crystal & symmetry & system & functional & work function [eV] \\
\hline
Ti5Se4 & I4/m & (001) slab, film 5.1 angstroms in thickness & r²SCAN+SOC & 3.66 \\
elemental tin (Sn) & - & (110)-oriented film, around 8 Å in thickness & r²SCAN & 4.18 \\